Formula & Symmetry & Method & Remark & E$_{f}$ [eV/atom] \\
\hline
CoCuNi$_{2}$Pt$_{4}$ & P4mm & HSE06 & doubtful & -0.36 \\